Simulation summary

- amorphous In-Ga-Zn oxide (In:Ga:Zn = 1:4:1), 48 Ga atoms, defect-free, quenched sample 8: DFT (r2SCAN) (remark: not checked against measurements; a learned potential made the glass) Ga 1s XPS binding energy shift from the all-Ga average (initial-state approximation, mean of the 30 sites coordinated to 4 O) 0.02 eV, Ga 1s XPS binding energy shift from the all-Ga average (initial-state approximation, mean of the 14 sites coordinated to 5 O) -0.06 eV, Ga 1s XPS binding energy shift from the all-Ga average (initial-state approximation, mean of the 4 sites coordinated to 6 O) 0.05 eV